Simulation summary

With GGA-PBE, we obtain for Cr5Pt4Ge (P4/m) a density of 12.90 g/cm³, an energy above competing phases of 4 meV/atom, a cohesive energy of 4.94 eV/atom and a states at Fermi level of 0.33 per eV per atom.
Calculations on B2 FeRh (Pm-3m) with GGA-PBE yield a largest atomic moment of 3.14 μB, a magnetisation of 0.00 T, a size of the spin polarisation at Fermi level of 0.0 % and a lead of parallel spins over the best other order of -65 meV per magnetic atom. Measurements on it find an ordered moment of 3.3 μB (CsCl type, for Fe, antiferromagnetic phase, neutron diffraction) and a saturation moment per atom of 1.85 μB (CsCl-type, polycrystal, 52.0 at.% Rh; high-temperature ferromagnetic phase, extrapolated to 0 K, magnetization).
Calculations on U2O3Cl4 (C2/m) with r²SCAN+rVV10 yield a bulk modulus of 26 GPa.
Calculations on CeAl2Si2 (P-3m1) with r²SCAN yield a density of 3.92 g/cm³, an energy above competing phases of -1 meV/atom and a cohesive energy of 4.52 eV/atom.
With HSE06, we obtain for CrBO3 (R-3c) a computed least direct gap of 4.64 eV.
Calculations on PtTeCl (P2_1/c) with r²SCAN+D4 yield a volume of 25.8 Å³/atom.
Calculations on LaNb3O6 (P-62m) with G0W0@r²SCAN, before the exciton yield a computed band gap by G0W0, before the exciton of 1.95 eV.
Calculations on LiScTiO4 (C2) with r²SCANh yield a net moment of 0.00 μB/atom.
With r²SCAN+U, we obtain for NaFeO2 (C2/c) an energy of formation of -1.74 eV/atom. Experiment gives Na2Fe2O4 (phase not stated) a formation enthalpy of -1330.5 kJ/mol (298 K).
Calculations on Be4OF6 (P6mm) with r²SCAN+rVV10 yield a density of 2.38 g/cm³ and a cohesive energy of 5.55 eV/atom.
With r²SCAN, we obtain for K2Pb2S3 (R32) a volume of 35.2 Å³/atom.
With HSE06, we obtain for Ge2P2S6 (P2_1/c) a computed least direct gap of 2.66 eV.
Calculations on AlCrCl6 (R3) with r²SCAN+U+rVV10 yield a volume of 22.1 Å³/atom.
Calculations on CaP (P-62m) with r²SCAN+rVV10 yield an energy of formation of -1.29 eV/atom.
With GGA-PBE, we obtain for cubic perovskite KNiF3 a density of 3.84 g/cm³ and a cohesive energy of 4.02 eV/atom. In the lab, it shows a density of 3.986 g/cm³ (cubic perovskite, 298 K, X-ray density).
Calculations on SrZnB2O5 (C2) with r²SCAN yield a volume of 11.8 Å³/atom.
Calculations on NSe2Br3 (Fmm2) with HSE06 yield a computed band gap of 1.57 eV.
Calculations on MgPtH6 (R-3) with r²SCAN yield a volume of 8.6 Å³/atom.
With GGA-PBE, we obtain for NiAlP (Pnma) an energy of formation of -0.47 eV/atom.
Calculations on Ca5Bi3Cl (P63/mcm) with r²SCAN yield a density of 5.41 g/cm³, an energy above competing phases of -70 meV/atom and a cohesive energy of 3.45 eV/atom.
Calculations on Tl2HgO2 (C2/m) with an optimally tuned hybrid with spin-orbit coupling yield a computed band gap of 1.74 eV.
Calculations on Fe3NBr4 (P1) with r²SCAN+U+rVV10 yield a density of 4.55 g/cm³.
With r²SCAN+D4, we obtain for Pt2SeBr2 (I-4m2) a volume of 24.6 Å³/atom.
Calculations on Pd9In (Amm2) with GGA-PBE yield a volume of 15.8 Å³/atom.